With HSE06 with spin-orbit coupling, we obtain for Ag2HgSnTeSe3 (Cm) a HSE06 linear spin-splitting constant α_CBM of 2.91 eV Å, a HSE06 overall share of conduction-band-edge spins along a single axis of 99 %, an Eg^dir − Eg (HSE06+SOC) of 0.00 eV, an overall single-axis fraction of the VBM spin texture (HSE06) of 86 %, a HSE06 VBM valley splitting of 0.000 meV and a Rashba contribution to the spin texture at the conduction band edge (HSE06) of 50 %.

With r2SCAN, we obtain for titanium aluminum carbide 312 (P6_3/mmc) a magnetization M of 0.0 μB/atom.

Calculations on TlCuZrSe3 (Cmcm) with r2SCAN yield a bulk modulus B0 of 41 GPa.

With vdW-DF3-opt2, we obtain for CsAuCd2 (R3m) a volume per atom of 33 Å3/atom.

Calculations on RbSn3 (P6_3/mmc) with r2SCAN, harmonic yield a one-dimensional root-mean-square displacement of tin at 298 K from r2SCAN of 0.1726 Å.

Calculations on Mo3Si4 (I4/mmm) with r2SCAN yield a volume per atom of 14 Å3/atom.

Calculations on LaRhCd3 (P2_1/m) with anisotropic Eliashberg theory in r2SCAN yield a Tc (anisotropic Eliashberg, r2SCAN, any SOC correction included) of 0.2 K.

With B3LYP, we obtain for In4AsP3 (Amm2) a volume per atom of 28 Å3/atom.

With HSE06, we obtain for calcium pyroniobate (P-1) a calculated direct gap Eg^dir of 5.60 eV.

With r2SCAN+DMFT at 600 K with a fixed double counting, we obtain for Mg2MnGa3 (Cmcm) a change in resistivity ρ on lowering the assumed scattering rate from Γ to Γ/10 of 13 % and a paramagnetic-state electron thermal conductivity at 600 K from dynamical mean-field theory of 8.9 W m-1 K-1.

Calculations on Y2O2Se (P-3m1) with a model fitted to full electron-phonon transport (PBEsol, on bands fitted to HSE06's) yield a highest direction-averaged electron power factor (PF), modelled by a fit to full matrix elements of 5.1 μW/(cm K²).

Calculations on La3Ag11 (Immm) with r2SCAN+rVV10 yield a ΔHf of -0.2 eV/atom.

Calculations on RbO3 (P21/c) with PBEsol, on the structure from r2SCAN, of the electrons alone, at long wavelengths yield a refractive index n (PBEsol) of 1.607 and a PBEsol-calculated refractive-index anisotropy Δn of 0.244.

With r2SCAN, we obtain for Zr5CoSb3(21-30) surface (P6_3/mcm) a work function φ of 4.0 eV.

Calculations on colquiriite-type LiCaCrF6 with r2SCAN+U yield a shear modulus μ of 34 GPa and a Young's modulus of 88 GPa.

Calculations on Nb3Mo3AlSn(3-1-21) surface (R3) with r2SCAN yield a surface energy γ of 2.5 J/m².

With r2SCAN, we obtain for Zr2TaC2 (C2/c) a volume per atom of 15 Å3/atom.

With rev-vdW-DF2, we obtain for SbSe2 (C2/m) a ΔHf of -0.2 eV/atom.

With PET-MAD, anharmonic (SCPH), on a structure that the potential relaxed and DFT didn't, we obtain for Laves phase Mg2Cu3Si (temperature: 77) a static ω_min in the supercell (SCPH, ML potential, T = 77 K) of 65 cm-1, a lowest cell-doubling ω_static (SCPH, 77 K, MLIP) of 65 cm-1, a static-limit frequency of the softest q = 0 optical phonon at 77 K from SCPH with a machine-learned force field of 100 cm-1, an anharmonicity score σ^A with quantum zero-point fluctuations at 77 K from SCPH using an MLIP of 0.14, a mean atomic volume at 77 K by SCPH with a machine-learned force field (MLFF) of 14.09 Å3/atom and a SCPH phonon free energy at 77 K using a machine learning interatomic potential of 35.6 meV/atom.

With r2SCAN, from the elastic constants, we obtain for AgTaWO6 (R3) a longitudinal sound velocity vl (polycrystalline average) of 4.64 km/s, a polycrystalline shear wave velocity vs of 1.81 km/s and an elastic Debye temperature of 241 K.

Calculations on Ag6BiF12 (R-3) with HSE06 yield a calculated energy gap of 0.2 eV.

Calculations on Li2PbGeS4 (I-42m) (gap: HSE06, wavelength: 193, period: 100, width: 30, height: 225) with r2SCAN+rVV10 with the gap of HSE06, with independent particles yield a film refractive index at 193 nm of 2.32 and a k (film, λ = 193 nm) of 1.36.

With linear response in PBEsol, we obtain for CoIn3 (P42/mnm) a λ of 0.18.

Calculations on Sn2OF5 (C2/m) with r2SCAN+rVV10 yield a ΔHf of -2.5 eV/atom.